| formula | space group | case | method | remark | result |
|---|---|---|---|---|---|
| trigonal Ba3Zr2SnO9 | P-3m1, no. 164 | - | rSCAN | - | volume 14.5 Å³ per atom |
| TaCu | R-3m | - | ADP (force field) | doubtful: it relaxed to a cell whose proportions differ from the given one's by over 8% | volume 16.0 Å³ per atom |
| orthorhombic LiInOTe | Pmm2, no. 25 | +1.6% biaxial strain in the (001) plane | LDA | - | lattice constant a 3.767 Å; lattice constant b 4.127 Å; lattice constant c 5.122 Å; density 5.535 g/cm³; mean distance to the nearest neighbour 2.258 Å; shortest distance from O to its first shell of neighbours 2.110 Å |
| CdZnS2 | P3m1 | +2% biaxial strain in the (0001) plane | GGA-PBEsol | - | strain normal to the (0001) plane -1.481 % |
| tetragonal DyYN2 | P4/mmm, no. 123 | - | LAK | - | density of states within about 0.2 eV of the Fermi level 1.135 states/eV per atom; mean Fermi velocity 0.801 10⁵ m/s; spin polarisation near the Fermi level -96.26 %; largest spin moment on one atom 4.747 μB |
| NbPbC2 | P-3m1 | - | PET-OMAD-S (machine-learned potential) | - | lowest optical phonon at the zone centre (negative if imaginary) 21.95 cm⁻¹ |
| orthorhombic Ti2PtNiSi2 | Pmn2_1, no. 31 | +1.5% biaxial strain in the (010) plane | GGA-PBEsol | - | volume 13.9 Å³ per atom |
| trigonal VSn4S9Se | P3m1, no. 156 | -1.2% biaxial strain in the (0001) plane | LDA | - | density of states within about 0.4 eV of the Fermi level 0.190 states/eV per atom; spin polarisation near the Fermi level 63.50 %; largest spin moment on one atom 1.063 μB |
| trigonal TiWC | P3m1, no. 156 | at 10 GPa | GGA-PBEsol | - | lowest optical phonon at the zone centre (negative if imaginary) 195.2 cm⁻¹ |
| Ga3Al2P3As2 | Imm2 | - | GFN1-xTB (tight binding) | - | volume 22.3 Å³ per atom |
| orthorhombic Nb3Mo2CN4 | Amm2, no. 38 | -1.5% biaxial strain in the (001) plane | GGA-PBE | - | density of states within about 0.2 eV of the Fermi level 0.211 states/eV per atom; energy relative to the unstrained cell 12.01 meV/atom; mean in-plane stress, positive in tension -12.08 GPa |
| Zn5S3Te2 | R3m | - | Stillinger-Weber (force field) | - | shear modulus (Hill average) 36.99 GPa; Young's modulus (Hill average) 99.02 GPa; elastic constant C11 184.2 GPa; elastic constant C12 93.99 GPa; elastic constant C13 65.11 GPa; elastic constant C33 128.4 GPa |
| Ti3Co3Ge2Si | P-6 | - | optB88-vdW | - | volume 13.6 Å³ per atom |
| monoclinic CSi2O6 | C2, no. 5 | - | SevenNet-l3i5 (machine-learned potential) | - | volume 10.8 Å³ per atom |
| monoclinic Bi4PO4I | C2/m, no. 12 | - | LDA | - | calculated smallest direct gap 0.306 eV |
| orthorhombic TiGeO4 | Cmmm, no. 65 | - | HSE | - | calculated smallest direct gap 2.760 eV |